formula  symmetry  system  functional  remark  result
Pt1 Ru1 Sc1 Sn1  I-4m2  -  PBEsol  -  formation energy -0.73 eV/atom
epsilon-InSe  P-6m2  point defect Cd_{Se} (site 1 of 2), sublattice concentration 1/16  vdW-DF-C09  doubtful: it includes the strain energy of another functional's geometry  substitution energy 2.40 eV
Fe1 Hf2 V3  R-3m  point defect Zr_{Hf}, sublattice concentration 1/8  PBEsol  -  substitution energy 0.11 eV
Cs2 Pd1 Te2  Immm  (100) slab, 6.1 Å thick film  PBEsol  -  surface energy 0.49 J/m2
As5 Ga6 P1  Cm  (010) slab, 11.9 Å thick film  r²SCAN  -  ionization energy 5.20 eV
CeNi9Si2  I41/amd  Co substituting for Ni (12-fold site), 1 in 18  r²SCAN  -  density of states within about 0.4 eV of the Fermi level 1.077 states/eV per atom
Ca1 Cu2 Si1  R-3m  (11-20) slab, 8.1 Å thick film  r²SCAN  -  work function 3.90 eV
Al1 Lu1 Mg1 O4  R3m  -  r2SCAN+D4  -  calculated widest gap near the Fermi level 4.388 eV; calculated gap between filled and empty levels 4.388 eV
V7Cr  I4/mmm  (100) surface, 10.4 Å film  r2SCAN+rVV10  -  calculated band gap 0.00 eV
Ca3 Cu1 Rh1  Pmmn  -  HISS  -  calculated band gap 0.00 eV
tetragonal SiS2  I-42d  Mg substituting for Si, 1 in 8  LDA  doubtful: the moment doesn't fit the electron count, so bands are partly filled on this k-mesh  net spin moment of the cell 1.846 μB; largest spin moment on one atom 0.151 μB
Au4 Ga3 La2 Zn1  P-4m2  point defect Li_{Ga} (5-fold site), sublattice concentration 1/12  HSE06  doubtful  substitution energy 0.57 eV